Simulation summary

Ru(acac)3* ⟶ Ru(CH3C(O)CHC(CH2)O)(acac)2* + H* over Ru(10-15) at a precoverage of 5.9 NH nm⁻² (1.69 nm² cell, acac: acetylacetonate) was studied in r²SCAN+rVV10//rev-vdW-DF2 (remark: the same calculation in rev-vdW-DF2 missed its lab check on clean surfaces' barriers; the layer rearranges into a higher form than its reference, and a lower one may exist; the search may have missed a lower arrangement of the layer), where its forward activation barrier from the adsorbed reactant equals 0.43 eV, its transition-state level on the energy profile, with the gas-phase reactant as zero equals -2.69 eV and its ΔΔE_TS (covered − clean, each vs. gas phase) equals 3.29 eV.

CH2CCH(a) → CHCCH(a) + H(a) on HfN(100)-Hf/N was studied in harmonic transition-state theory on optB88-vdW//rev-vdW-DF2 (remark: the same calculation in rev-vdW-DF2 missed its lab check on barriers), where its log10 k_fwd (s⁻¹) at 200 °C equals 1.7, its log10 k_fwd (s⁻¹) at 300 °C equals 3.6, its log10 k_fwd (s⁻¹) at 400 °C equals 5.0 and its log10 of the reverse rate coefficient in s⁻¹ per surface site at 300 °C, for unit coverages of the reacting species equals 3.2.

The reaction O-Si(SiCl3)Cl2* + H2O2 → O-Si(SiCl3)Cl(OOH)* + HCl (co-reactant's ligand exchange; following O-H* + Si2Cl6 → O-Si(SiCl3)Cl2* + HCl; the grafted Si is bonded to one O of the surface; SiCl3 = trichlorosilyl) on SiO2(101) (α-cristobalite, 4.9 single silanols/nm²) (1.63 nm² supercell) was studied in HSE06-D3(BJ)//r²SCAN+rVV10 (remark: not checked against measurements), where its binding energy of the reactant to the surface (negative if bound) equals -0.60 eV, its E_rxn (non-interacting reactants to non-interacting products) equals 0.03 eV, its ΔE_rxn (separated reactants → separated products, best site found) equals -0.14 eV, its reaction energy from isolated reactants to adsorbed products (before desorption) equals -0.36 eV and its ΔE_des (gaseous product) equals 0.40 eV.

perovskite-type BaTiO3 in which calcium replaces 4 of the barium atoms and hafnium replaces 4 of the titanium atoms in 8 formula units (quasi-random site occupation (one cell), zero-stress geometry) was studied in LDA (remark: not checked against measurements; the perovskite cell's tilts and polarity may come from its cation order), where its total energy minus the combined energy of 0.5 BaTiO3 and 0.5 CaHfO3, each in the perovskite structure equals 207.0 meV per formula unit.

Within r²SCAN+rVV10, one Ar atom in amorphous Ga2O3 (at one cell's lowest site, centred 2.38 Å from the nearest atom of the undisturbed glass, closest contact Ar to O 2.64 Å) (remark: not checked against measurements; a learned potential made the glass) is found to have a binding energy of the dissolved species in the host (free gas as zero, negative if bound) of 0.72 eV and a zero-point vibrational energy (ZPVE) correction to the solution energy of 0.03 eV.

Within HSE06-D3(BJ)//r²SCAN+rVV10, the etch step *SnF + *O + HF(g) + H2O(g) → *SnF-F + *O-H + H2O(g), where F is shared with Sn and Sn (HF splitting its H-F bond over SnF and O, with H2O as the proton's relay) on (110)-oriented rutile SnO2 whose fluorinated surface holds 4.7 terminal and 4.7 bridging F ligands per square nanometre (1.29 nm² surface cell) (remark: not checked against measurements; other bonds change too; sensitive to the slab's thickness) is found to have a ΔE_rxn (separated reactants → separated products, most favourable site found) of 1.28 eV.

Within RPBE on r²SCAN+rVV10 geometries, a short-circuited Mo(110)/HfO2(001)/Mo(110) capacitor with a polar Pca2_1 film (8 cation planes thick, bcc Mo strained to fit the film, abrupt single-domain model, polarization counted from cubic fluorite, with 1/2 O added for each outermost cation at its top interface, polarized toward the top interface) (remark: the same calculation in HSE06 missed its lab check) is found to have an electron Schottky barrier height with polarization pointing away from the interface of 1.69 eV, a conduction-band offset from the electrode Fermi level (P toward the interface) of 1.55 eV, a Schottky barrier for holes Φ_Bp (P away from the contact) of 2.85 eV and a hole injection barrier at the electrode to which the polarization points of 3.00 eV.

Boron at the beryllium position in α-beryllium oxide (μ_tot(q = -3) = 0 μB, μ_tot(q = -4) = 1 μB, q = -4 in a metastable atomic configuration) was studied in r2SCAN (remark: the same atoms are lower as another defect; an unsure charge correction; such energies were too low in their lab check), where its vertical excitation energy from the defect level to the CBM, initial charge state -4 equals 2.33 eV and its vertical luminescence energy for valence-band hole capture, initial defect charge -4 equals 6.23 eV.

the activated complex in the gas-phase protolytic reaction between Sn(CH3)4 and HCl that yields Sn(CH3)3Cl and CH4 (singlet-state reaction) was studied in ωB97X-D3(BJ), where its H-C distance (forming bond) equals 1.35 Å and its Mayer bond index for the forming H-C bond equals 0.42.

Within r²SCAN+rVV10, the etch step (*N)3SiF + HF(g) → (*N)2SiF2 + *NH (HF breaking the Si-N back bond) on β-Si3N4(10-10) with 4.5 NH2 and 4.5 NH per nm² (1.32 nm² cell) (remark: this method missed its lab check on barriers; a higher saddle may lie on the way) is found to have an activation barrier relative to the adsorbed reactants of 1.87 eV, an E_TS (relative to separated reactants) of 0.92 eV and a reverse barrier of 1.41 eV.

Within HSE06, As on B's site next to Be on B's site in cubic BAs [F-43m] (in its lowest form at each charge) (remark: not checked against measurements) is found to have a ΔE_f (q = +1, E_F = E_VBM) at a hydrostatic volume change ΔV/V_0 = -1.5% of 301 meV, a ΔE_f (q = +1, E_F = E_VBM) at a hydrostatic volume change ΔV/V_0 = +1.5% of -294 meV, a ΔE_f at -2% biaxial strain in the (001) plane, lowest-energy defect orientation, q = +1, E_F = E_VBM of 696 meV, a ΔE_f at +2% biaxial strain in the (001) plane, lowest-energy defect orientation, q = +1, E_F = E_VBM of -416 meV, a change in defect formation energy at -1% strain under uniaxial stress along [110] for charge state +1, most favorable orientation, Fermi level at the VBM of 205 meV and a change in defect formation energy at +1% strain under uniaxial stress along [110] for charge state +1, most favorable orientation, Fermi level at the VBM of -105 meV.

An N dangling bond (backed by three Ga) (charge +1; 0.9 Å into the GaN from the interface at the N face (000-1) of GaN; nearest its centre are N at 0.0 Å, O at 1.5 Å and Ga at 1.9 Å) in a stack of HfO2 on GaN(0001) was studied in PBEsol on HSE06 geometries (remark: atoms' shifts narrowly missed their lab check; one small model of the interface; the defect has rebonded away from its first site), where its defect-induced chemical shift of the nitrogen 1s binding energy (initial state, one atom, lower-valued of 2 environments at 3.1 Å from the defect centre) equals 0.01 eV, its defect-induced initial-state N 1s binding-energy shift for one atom 3.1 Å from the defect center (higher-valued of 2 site types at that distance) equals 0.18 eV, its defect-induced chemical shift of the nitrogen 1s binding energy (initial state, one atom, 3rd highest value among 3 environments at 3.2 Å from the defect centre) equals 0.12 eV, its initial-state N 1s core-electron binding energy shift (ΔCEBE) induced by the defect on one atom lying 3.2 Å from its centre, the 2nd of 3 classes at that radius from highest to lowest value equals 0.20 eV, its change in N 1s binding energy on introducing the defect (initial-state model, single-atom value, highest among 3 kinds of site 3.2 Å from the defect centre) equals 0.27 eV and its change in initial-state Hf 4f binding energy caused by the defect at one atom 3.2 Å from its centre equals 0.34 eV.